At the PBEsol on r2SCAN geometries level, dissolved Os in WC (space group P-6m2) (rich limits set by the pure elements or spontaneous vacancies, ignoring other compounds) (remark: not checked against measurements) shows an activation energy for interstitial diffusion at equilibrium under W-rich conditions, referenced to the most stable site of 11.62 eV and an activation energy for interstitial diffusion at equilibrium under C-rich conditions, referenced to the most stable site of 12.12 eV.
According to r²SCAN, Ti solute in vanadium nitride (space group P-6m2, hexagonal) (rich limits set by the pure elements or spontaneous vacancies, ignoring other compounds) (remark: not checked against measurements; this route is in doubt) has an activation energy for interstitial diffusion at equilibrium under V-rich conditions, referenced to the most stable site of 10.19 eV and an activation energy for interstitial diffusion at equilibrium under N-rich conditions, referenced to the most stable site of 12.90 eV.
At the RPBE on r2SCAN geometries level, In solute in titanium carbide (space group Fm-3m, cubic) (rich limits set by the pure elements or spontaneous vacancies, ignoring other compounds) (remark: not checked against measurements) shows an activation energy for interstitial diffusion at equilibrium under Ti-rich conditions, referenced to the most stable site of 7.70 eV and an activation energy for interstitial diffusion at equilibrium under C-rich conditions, referenced to the most stable site of 8.16 eV.
At the PBEsol on r2SCAN geometries level, dissolved Pd in Nb4N3 (space group I4/mmm) (rich limits set by the pure elements or spontaneous vacancies, ignoring other compounds) (remark: not checked against measurements) shows an activation energy for interstitial diffusion at equilibrium under Nb-rich conditions, referenced to the most stable site of 4.41 eV and an activation energy for interstitial diffusion at equilibrium under N-rich conditions, referenced to the most stable site of 6.44 eV.
At the PBEsol on r2SCAN geometries level, Sb solute in tungsten mononitride (space group Pm-3m, cubic) (rich limits set by the pure elements or spontaneous vacancies, ignoring other compounds) (remark: not checked against measurements) shows an activation energy for interstitial diffusion at equilibrium under W-rich conditions, referenced to the most stable site of 5.09 eV and an activation energy for interstitial diffusion at equilibrium under N-rich conditions, referenced to the most stable site of 6.19 eV.
At the optB86b-vdW on r2SCAN geometries level, dissolved Si in TaN (space group P-62m) (rich limits set by the pure elements or spontaneous vacancies, ignoring other compounds) (remark: not checked against measurements; may not be converged with the cell's size; this route is in doubt) shows an activation energy for interstitial diffusion at equilibrium under Ta-rich conditions, referenced to the most stable site of 6.91 eV and an activation energy for interstitial diffusion at equilibrium under N-rich conditions, referenced to the most stable site of 9.59 eV.
At the RPBE on r2SCAN geometries level, dissolved Fe in Ti (space group P63/mmc) (remark: the same calculation in r2SCAN missed its lab check) shows an equilibrium interstitial diffusion activation energy Q, measured from its lowest-energy site of 0.87 eV.
At the RPBE on r2SCAN geometries level, dissolved Pt in Ni2Si (space group Pnma) (rich limits set by the pure elements or spontaneous vacancies, ignoring other compounds) (remark: not checked against measurements; this route is in doubt) shows an activation energy for interstitial diffusion at equilibrium under Ni-rich conditions, referenced to the most stable site of 3.79 eV and an activation energy for interstitial diffusion at equilibrium under Si-rich conditions, referenced to the most stable site of 4.56 eV.
At the RPBE on r2SCAN geometries level, Sb solute in iridium monosilicide (space group Pnma, orthorhombic) (rich limits set by the pure elements or spontaneous vacancies, ignoring other compounds) (remark: not checked against measurements) shows an activation energy for interstitial diffusion at equilibrium under Ir-rich conditions, referenced to the most stable site of 5.26 eV and an activation energy for interstitial diffusion at equilibrium under Si-rich conditions, referenced to the most stable site of 3.93 eV.
According to r²SCAN, Pt solute in nickel disilicide (space group Fm-3m, cubic) (rich limits set by the pure elements or spontaneous vacancies, ignoring other compounds) (remark: not checked against measurements) has an activation energy for interstitial diffusion at equilibrium under Ni-rich conditions, referenced to the most stable site of 5.02 eV and an activation energy for interstitial diffusion at equilibrium under Si-rich conditions, referenced to the most stable site of 4.85 eV.
According to PBEsol on r2SCAN geometries, dissolved Mg in IrO2 (space group P42/mnm) (rich limits set by the pure elements or spontaneous vacancies, ignoring other compounds) (remark: not checked against measurements; this route is in doubt) has an activation energy for interstitial diffusion at equilibrium under Ir-rich conditions, referenced to the most stable site of 3.81 eV and an activation energy for interstitial diffusion at equilibrium under O-rich conditions, referenced to the most stable site of 6.46 eV.
According to RPBE on r2SCAN geometries, dissolved Ga in Ta4N5 (space group I4/m) (rich limits set by the pure elements or spontaneous vacancies, ignoring other compounds) (remark: not checked against measurements; this route is in doubt) has an activation energy for interstitial diffusion at equilibrium under Ta-rich conditions, referenced to the most stable site of 4.36 eV and an activation energy for interstitial diffusion at equilibrium under N-rich conditions, referenced to the most stable site of 5.80 eV.